* ordered MoS₀.₂₅Se₀.₇₅Te (P3m1), Sb substituting for Mo (next to 6 Te), 1 in 16: r2SCAN+rVV10 lattice constant a 3.408 Å, lattice constant c 27.64 Å, change in volume per atom 2.181 %